According to Meep, on r2SCAN+rVV10, Re2C (P63/mmc, hexagonal) has a WGP extinction ratio at 365 nm of 29.3 dB and a TM transmittance of the wire-grid polarizer at 365 nm of 65 %.
At the r²SCAN level, gadolinium titanium niobate (Pna21, orthorhombic) (remark: the magnetic order is undecided) shows a largest site-resolved magnetic moment of 6.88 μB, a spontaneous magnetization of 0.00 T and a magnetic energy difference ΔE = E_other − EFM (lowest-energy other order) of -1 meV per magnetic atom.
At the r²SCAN level, Cu4Ge3O8 (R-3m, rhombohedral) shows a B0 of 159 GPa.
At the r2SCAN+rVV10 level, the (130) surface of MgI2 (Ibam) shows a surface energy per unit area of 0.09 J m⁻².
At the the Boltzmann equation for a metal (r2SCAN, scaled by Ziman's formula, with PBEsol's spin-orbit correction) level, B2 Mg0.5Hg0.5 (spin-orbit: if heavy) shows a ρph(77 K) from Ziman's formula (r2SCAN, with any SOC correction) of 2.23 μΩ cm.
According to HSE, Cd2GeTe4 (I-4, tetragonal) has a calculated energy gap of 1.29 eV.
At the Boltzmann equation in the hybrid HSE06 level, CaRuO4 (Pbcn, orthorhombic) (remark: without scattering by spins) shows a κL,max/κL,min (HSE06, 300 K) of 1.9, a smallest principal value of the lattice thermal conductivity tensor at 300 K (HSE06) of 1.92 W/mK and a direction-averaged lattice thermal conductivity κ_lat at 300 K from the HSE06 phonon BTE of 2.71 W/mK.
According to HSE, Sr8Al4TaNb3O24 (Pm-3m) has a net magnetic moment μ of 0.00 μB per atom.